Calculated properties

Q: What does r²SCAN give for the (10-10) surface of hexagonal InGaO3?
A: The surface formation energy is 1.16 J m-2.

Q: What does r²SCAN give for Ca3Ga3N5 (P-1, No. 2)?
A: The crystallographic density Dx is 4.37 g/cc, the formation energy ΔEcp relative to the most competing phases is 35 meV/atom and the cohesive energy per atom is 4.36 eV per atom.

Q: What does AMSET without the carriers' screening of phonons (r2SCAN's bands fitted to HSE06's, with spin-orbit coupling) give for chalcopyrite ZnGeP2 (I-42d)?
A: The fraction of electron scattering due to polar phonons in the pure crystal at 300 K is 94 %, the n-type power factor anisotropy at 300 K (AMSET, best-axis peak over worst-axis value at the same doping) is 1.6, the peak n-type thermoelectric power factor S²σ at 300 K along the most favorable axis, from AMSET is 41.7 μW/(cm K²), the n-type electrical conductivity from AMSET at a carrier density of 10¹⁹ cm⁻³ and T = 300 K is 331 S/cm and the AMSET-calculated mobility at 300 K for an electron concentration of 10¹⁹ cm⁻³ is 206 cm2/V·s.

Task: estimate the DD-r2SCANH with spin-orbit coupling result for LiAlSe2 (Pna21).
Answer: minimum direct energy gap less the fundamental gap with the dielectric-dependent hybrid DD-r²SCANH 0.00 eV

Q: What does HSE06 give for chalcopyrite BeGeAs2?
A: The HSE06 lattice thermal conductivity in the a direction at 300 K from the phonon BTE is 50.98 W/m·K, the lattice contribution to the thermal conductivity along b at 300 K (Boltzmann transport, HSE06 hybrid functional) is 50.98 W/m·K, the component of the lattice thermal conductivity tensor along c at 300 K (DFT-HSE06, BTE) is 49.99 W/m·K, the cutoff MFP giving half of the total lattice thermal conductivity at 300 K by the BTE with the HSE06 hybrid functional is 513.6 nm, the average lattice thermal conductivity without isotope scattering at 300 K from the Boltzmann transport equation using HSE06 is 53.54 W/m·K and the relative weight of the four-phonon channel in the scattering of phonons that carry heat, from HSE06-based Boltzmann transport at 300 K is 5.8 %.

Task: estimate the r²SCAN result for the (11-20) surface of Cu5Si (P-62m, No. 189).
Answer: surface formation energy 1.34 J m-2

Q: What does r²SCAN give for Ta3Sb (Pm-3n, No. 223)?
A: The magnetization M is 0.00 μ_B/atom.

Task: estimate the r²SCAN result for Ag2CdSnTe4 (I-4, No. 82) (temperature: 300).
Answer: c-axis κ_lat at 300 K from first-principles Boltzmann transport (r²SCAN) 1.44 W/m·K